DFT results

Within one-shot HSE06 on r²SCAN+rVV10 orbitals and geometries, a free-standing (001) film of 6 cation layers cut from polar orthorhombic (Pca21) ZrO2 (polar axis c, 1×2 cell, with 2 × (OH⁻ added on the positive face and H⁺ added on the negative face), doped with 1 Ba for Zr and 1 O vacancy per 53 Å² cell, dopants in the outermost cation layer at the polarization's positive face) (remark: the same calculation in r2SCAN+rVV10 missed its lab check; includes a lasting rearrangement of the host) is found to have a segregation energy of barium relative to its mid-film position, negative means favorable of -2.108 eV per Ba.